First-principles data

## Y2MnRu3 in R-3m
r²SCAN results
Vzz at the Ru nucleus: -3.03 ×10²¹ V/m²
asymmetry parameter η of the Ru EFG tensor: 0.16
Ru quadrupolar coupling constant CQ (absolute value): 33.7 MHz
highest nuclear quadrupole resonance frequency of ruthenium: 10.1 MHz

## NbW2Se2S4 in R3m
r2SCAN+rVV10 results
Vzz at the Nb nucleus: -7.57 ×10²¹ V/m²
asymmetry parameter η of the Nb EFG tensor: 0.10
Nb quadrupolar coupling constant CQ (absolute value): 58.6 MHz
highest nuclear quadrupole resonance frequency of niobium: 9.75 MHz

## AcRuAsH in P4/nmm
r²SCAN results
Vzz at the As nucleus: -1.81 ×10²¹ V/m²
asymmetry parameter η of the As EFG tensor: 0.00
As quadrupolar coupling constant CQ (absolute value): 13.6 MHz
highest nuclear quadrupole resonance frequency of arsenic: 6.79 MHz
Vzz at the H nucleus: -0.03 ×10²¹ V/m²

## NiZrF6 in R-3
r2SCAN+U results
Vzz at the Ni nucleus: -0.052 ×10²¹ V/m²
asymmetry parameter η of the Ni EFG tensor: 0.01
Ni quadrupolar coupling constant CQ (absolute value): 0.203 MHz
highest nuclear quadrupole resonance frequency of nickel: 0.102 MHz
Vzz at the Zr nucleus: -0.64 ×10²¹ V/m²
asymmetry parameter η of the Zr EFG tensor: 0.02